Q: What does phonons alone in r²SCAN, at 300 K give for NaLi3O [R3m]?
A: The electron MFP at room temperature from r²SCAN is 17.1 nm.